Computed values

* near-interface interstitial H atom in the Al₂O₃-on-In₀.₅Ga₀.₅As(110) stack, 8.0 Å into the In0.5Ga0.5As from interface 2, the lower (110) face of In0.5Ga0.5As against Al2O3, bonded to 1 As at charge +1, bonded to 1 Ga at charge -1: HISS (remark: one site in one model; one charge is only metastable; the same calculation in HSE06 missed its lab check) (+1/0) charge transition level above the VBM of In₀.₅Ga₀.₅As 1.25 eV, (+1/-1) charge transition level above the VBM of In₀.₅Ga₀.₅As 0.91 eV
* rhombohedral LaAlO₃ (R-3c, no. 167), diffusion of interstitial Ag, path: the lowest for long-range travel, charge +1: HSE06 (remark: not checked against measurements) migration barrier Em 1.34 eV
* Ni₂AuSn₄ (R-3m, no. 166): RPBE + Boltzmann transport (remark: the same calculation in r2SCAN missed its lab check) phonon-limited electrical resistivity along a at 673 K 25.2 uOhm cm, phonon-limited electrical resistivity along c at 673 K 52.6 uOhm cm, ρph,avg at 673 K (average over directions) 30.5 uOhm cm
* WC (P-6m2), Sn migration by the vacancy mechanism, on C's site, paired with a vacancy of C: RPBE on r2SCAN geometries (remark: the same calculation in r2SCAN missed its lab check; an upper bound) activation energy of diffusion at a fixed vacancy concentration 3.26 eV
* single sodium adatom on a bare RuAl(110) surface: transition-state theory on RPBE with rev-vdW-DF2's prefactor (remark: the same calculation in r2SCAN+rVV10 missed its lab check on barriers) hopping rate per path in the second easiest direction at 25 °C 1.4e+10 s⁻¹, hopping rate per path in the second easiest direction at 100 °C 3.7e+10 s⁻¹
* hydroxylated α-Al₂O₃(1-102) with terminal and bridging OH densities of 4.1 and 4.1 nm⁻², band of the antisymmetric C-H stretch of CH3 bonded to Si (6 modes per cell) at the reacting site after the step O-H* + SiMe3(NMe2) → O-SiMe3* + HNMe2, A_cell = 1.2 nm²: PBEsol (remark: not checked against measurements; the product may have lower forms; rough, from few k-points) absolute IR intensity A per cell (E ∥ surface, both directions summed) 51 km/mol
* wurtzite AlN (P6₃mc, no. 186), Ca-on-Al substitution adjacent to a Zn-on-Al substitution, charge 0, spin 1, about C1 symmetry, nucleus: Al with 4 N at 1.86 to 1.89 Å, 3.99 Å from the atom with the most spin: DD-PBE0 on HSE06 geometries (remark: the isotropic part lacks core polarization) isotropic hyperfine parameter a for ²⁷Al -13.5 MHz, ²⁷Al dipolar hyperfine coupling b (A∥ = a_iso + 2b) 0.33 MHz
* nitrided SiO₂ layer on the basal faces of 4H-SiC, Si atom (bonded to 2 O at 1.65 to 1.66 Å, 1 C at 2.07 Å and 1 Si at 2.46 Å; 1.4 Å from the defect's centre; 1.5 Å into the amorphous SiO2 from the interface at the C face (000-1) of 4H-SiC) at an O vacancy (charge 0; 2.3 Å into the amorphous SiO2 from the interface at the C face (000-1) of 4H-SiC) in a stack: PBEsol ΔSCF on HSE06 geometries (remark: atoms' shifts narrowly missed their lab check; one small model of the interface; the frozen core made Si's shifts 12% too large in test molecules) Si 2p BE shift vs. the same atom without the defect -0.45 eV, Si 2p ΔBE, initial-state part (with defect minus without, same atom) -0.01 eV, screening part of the defect-induced Si 2p core-level shift (same atom, with vs. without the defect) -0.44 eV
* association complex formed by TaH₃(CH₃O)₂ and AlH₃ in the gas phase before they exchange ligands to yield TaH₄(CH₃O) and AlH₂(CH₃O), singlet state: ωB97X-D3(BJ) entropy with respect to the infinitely separated reactants (298 K, 1 bar) -165.8 J/(mol K), length of the additional Ta-Al bond between the two reactants 2.80 Å, Ta-Al Mayer bond order (extra bond between the reactants) 0.45, length of the additional H-Al bond between the two reactants 1.69 Å, H-Al Mayer bond order (extra bond between the reactants) 0.48, Hirshfeld fragment charge (first reactant) 0.13 e
* polar orthorhombic HfO₂ (space group Pca2_1) with 12.5% of the cations replaced by V and 6.25% of the anions replaced by N, at zero stress, single quasirandom Hf₂₈V₄O₆₀N₄ supercell without domain walls, tensor axes: 1 long axis, 3 along P (P = 0 in fluorite): LDA (remark: not checked against measurements) piezoelectric modulus e33 -2.65 C/m2, piezoelectric modulus e31 -4.43 C/m2, piezoelectric modulus e32 -2.97 C/m2, piezoelectric modulus e15 -0.70 C/m2, piezoelectric modulus e24 0.52 C/m2
* polar orthorhombic (Pca21) HfO2 with Mg on 3.12% of the cation sites and compensating vacancies on 1.56% of the O sites, (001) film at +2% biaxial strain, one quasi-random Hf31MgO63 cell, uniform polarization reversal through the tetragonal structure: LDA (remark: not checked against measurements; the tetragonal structure is no minimum here, so the path may pass by others) end-point energy difference of the switching path (final minus initial) at fixed dopant arrangement 7.9 meV per formula unit, ferroelectric polarization Ps along c, half of the total reversal 2P_s 47.1 μC cm⁻²
* In-Ga-Zn oxide (amorphous, 5:1:6 metal atomic ratio), Zn atom (bonded to 5 O; 3.54 Å from the defect) at interstitial H (charge -1; as H on metal; nearest metals Zn at 1.7 Å, In at 1.9 Å, Zn at 2.2 Å, Zn at 3.3 Å and Zn at 3.3 Å): r2SCAN (remark: not checked against measurements; a learned potential made the glass; usually not the lowest form at this charge; without the cell's charged background, about 0.2 eV higher per unit of positive charge; with the core hole its sign may differ) Zn 1s binding energy shift in the initial-state approximation, relative to the Zn mean in the pristine film -0.46 eV, initial-state contribution to the Zn 1s binding energy shift, referenced to the same atom with no defect present -0.20 eV
* OsSi (Pm-3m, no. 221), freestanding nanowire (growth direction [110], diameter 0.97 nm), 24 atoms/cell, cell formula Os₁₂Si₁₂: PBEsol on rescaled r2SCAN geometries N(EF) 0.376 states/(eV atom)
* Ti2AlN (P63/mmc), Pd migration by the vacancy mechanism, on Al's site, paired with a vacancy of Al: PBEsol on r2SCAN geometries (remark: the same calculation in r2SCAN missed its lab check; diffusion in real samples may be far faster) Q with thermal equilibrium vacancies (relative to bulk Al) 4.04 eV
* 4H-SiC (P6₃mc, no. 186), N-on-C substitution adjacent to a S-on-C substitution, lowest-energy structure taken separately for each charge: HSE06 (remark: not checked against measurements) ΔE^f (q = +1, EF = Ev, hydrostatic, ΔV/V0 = -1.5%) 197 meV, ΔE^f (q = +1, EF = Ev, hydrostatic, ΔV/V0 = +1.5%) -197 meV, strain-induced shift in formation energy under -2% in-plane biaxial strain on (001), q = +1, EF = E_VBM 630 meV, strain-induced shift in formation energy under +2% in-plane biaxial strain on (001), q = +1, EF = E_VBM -748 meV, formation enthalpy change of the defect in charge state +1 with uniaxial loading along [100] to -1% strain, preferred orientation, Fermi energy at the valence-band edge 135 meV, formation enthalpy change of the defect in charge state +1 with uniaxial loading along [100] to +1% strain, preferred orientation, Fermi energy at the valence-band edge -154 meV
* a single Zn adatom on bare MgO(100): rev-vdW-DF2 (remark: the same calculation in r2SCAN+rVV10 missed its lab check on metal adatoms) E_ads (vs. isolated atom, negative = bound) -0.164 eV
* Cu solutes at the symmetric Σ3 (111)[1-10] tilt boundary in bcc W, interstitial impurity, 1.44 impurity atoms per nm²: LAK + Landauer transport (remark: the same calculation in r2SCAN missed its lab check on pure metals' clean boundaries; may not be converged) excess specific resistance relative to the clean boundary -0.15 fΩ m², specific resistance 1.53 fΩ m², 1 − T̄ (T̄ = mean electron transmission probability) 53.0 %, ballistic Landauer conductance per unit area 0.3464 ×10¹⁵ S/m²
* clean (100) facet of the cubic polymorph of TaN (distorted structure), C atom (bonded to 2 H and 2 C; 3.0 Å above the adsorbate-free surface's top heavy atom) of intact adsorbed BuSH, surface coverage 0.65 nm⁻²: r2SCAN ΔSCF on r2SCAN+rVV10 geometries (remark: not checked against measurements; the thin slab distorts; the surface is metastable, as it has a lower form; the slab is probably too thin, so it may be 0.4 eV off) initial-state part of the C 1s shift (relative to C bonded to 2 H and 2 C in gaseous BuSH, 1.52 and 1.53 Å from its heavy neighbours, after adding the adsorbate-free surface's work function) 0.72 eV
* hydroxylated monoclinic HfO2(-111), with 2.3 terminal OH and 2.3 bridging OH per nm², reaction Co(CO)3(NO) → Co(CO)2(NO)* + CO (neutral ligand's displacement), 1.31 nm² cell: transition-state theory on r2SCAN+rVV10 (remark: not checked against measurements; a higher saddle may lie on the way; the products lie above the transition state) log10 of the gas-surface reaction rate in s⁻¹ per free site at a reactant gas pressure of 1 Torr and 100 °C -2.2, log10 of the gas-surface reaction rate in s⁻¹ per free site at a reactant gas pressure of 1 Torr and 200 °C -1.6, log10 of the gas-surface reaction rate in s⁻¹ per free site at a reactant gas pressure of 1 Torr and 300 °C -1.2, log10 of the gas-surface reaction rate in s⁻¹ per free site at a reactant gas pressure of 1 Torr and 400 °C -0.9
* reaction Ni(CH2CHCH2)(Cp)* → Ni(CH2CHCH2)* + (Cp)* on Al/Ni-terminated NiAl(110) precovered with 3.0 (Cp) per nm², lateral cell area: 1.64 nm²: rev-vdW-DF2 (remark: this method missed its lab check on clean surfaces' barriers; the barrier may be too high, as the path starts above the reactants' lowest state; DFT didn't follow the whole path; the clean surface's cell may differ in width; the clean surface's value is doubtful) ΔETS relative to the clean surface (gas-phase reference for both) 0.94 eV
* amorphous indium-gallium oxide (1:2 In:Ga), H atom (of a hydroxyl; nearest O at 0.973 and 2.42 Å; its O has Ga at 2.01 Å (which has 5 O), In at 2.20 Å (6 O)) at interstitial H (charge -1; as a hydroxyl; nearest metals Ga at 2.4 Å, Ga at 2.6 Å, In at 2.7 Å, Ga at 2.9 Å and In at 2.9 Å): r2SCAN (remark: such values missed their lab check, which had only other elements; a learned potential made the glass; metals trap two of the electrons, and in HSE06 such forms are almost never as stable as charge +1; includes a lasting rearrangement of the glass) ²H quadrupole coupling constant C_Q 0.277 MHz, ηQ 0.02
* Pd interstitial impurity inside a free-standing trigonal-prismatic (2H) MoSe₂ monolayer: r2SCAN+rVV10 with spin–orbit coupling (remark: the same atoms are lower as another defect; such values missed their lab check) double donor level (+2/+1) above Ev -0.43 eV, double donor level (+2/+1) below Ec 1.89 eV, CTL (+2/+1) w.r.t. vacuum -5.91 eV, donor level (+1/0) above Ev 0.38 eV, donor level (+1/0) below Ec 1.08 eV, CTL (+1/0) w.r.t. vacuum -5.10 eV
* (101) surface of α-cristobalite SiO₂ with a single-silanol density of 4.9 nm⁻², C atom (in C10H18HfNO; bonded to H, 2 C and Hf; one of 5 alike) of the adsorbed product of the step O-Hf(C5H5)(NMe2)2* + iPrOH → O-Hf(C5H5)(NMe2)(OiPr)* + HNMe2 (earlier: HfCp(NMe2)3 binds at O-H and loses NMe2 as HNMe2), surface coverage 0.61 nm⁻²: r2SCAN ΔSCF on r2SCAN+rVV10 geometries (remark: not checked against measurements; the product may have lower forms) C 1s BE shift from gas-phase CpHf(NMe2)3 (reference atom: C bonded to H, 2 C and Hf) 0.28 eV
* one palladium atom replacing silicon 4.2 Å into CsCl-type RuSi from the (110) facet terminated by ruthenium and silicon: r2SCAN+rVV10 on rescaled rev-vdW-DF2 geometries (remark: the same calculation in rev-vdW-DF2 missed its lab check on pure metals) Pd_Si defect formation energy with chemical potentials from solid Pd and solid Si 2.49 eV